At the HSE06 on r2SCAN geometries level, an O atom (bonded to 2 In and 2 Zn; 2.88 Å from the defect) at an O vacancy (charge 0; the missing O was bonded to 3 In and 1 Zn; nearest metals In at 2.2 Å, In at 2.3 Å, Zn at 2.4 Å, Zn at 3.2 Å and Zn at 3.2 Å) in amorphous In-Ga-Zn-O (In:Ga:Zn = 2:1:3) (remark: such values missed their lab check; a learned potential made the glass; it may ionize in a larger cell; includes a lasting rearrangement of the glass) shows a ¹⁷O quadrupolar coupling constant C_Q of 3.88 MHz.
At the level of a mean-field microkinetic model on rev-vdW-DF2 (worse than guessing on published processes), thermal atomic layer deposition of nickel on Ni(111) from Ni(dmap)2 and (CH$_{3}$)$_{3}$CNH$_{2}$, dosed in that order (doses: 10 Pa for 2 s then 100 Pa for 10 s, with 5 s purges, dmap: 1-dimethylamino-2-propoxide) (remark: this model missed its lab check; may miss an oxide, with no Hubbard U; the model has no sink for the precursor's carbon, so any that stays limits growth; no growth of Ni, with solid C favoured; that may be false, as this functional puts deposition too far uphill) shows a net Ni atom uptake per ALD cycle at 100 °C of 0.00 atoms/nm².